Simulation summary

With HSE06@PBE, we obtain for HCdSCl [P63mc] a calculated smallest direct gap of 3.533 eV.
With MS2, we obtain for ordered Hf0.5Zr0.5Se2 [I-4m2] a calculated smallest direct gap of 0.534 eV.